zinc-blende ZnSe
functional: DFT-PBEsol
remark: doubtful
mean electronic relative permittivity: 7.437
long-wavelength refractive index (mean over directions): 2.727
experiment: electronic permittivity 5.7, refractive index 2.62

SnCl2 (P21/m)
functional: DFT-PBEsol
mean electronic relative permittivity: 4.674
long-wavelength refractive index (mean over directions): 2.162

CaBr2 (#225)
functional: DFT-PBEsol
mean electronic relative permittivity: 3.722
long-wavelength refractive index (mean over directions): 1.929
birefringence (extraordinary less ordinary index): 0.000

Ge3P4 (#159)
functional: DFT (r2SCAN)
remark: doubtful
mean electronic relative permittivity: 14.07
long-wavelength refractive index (mean over directions): 3.750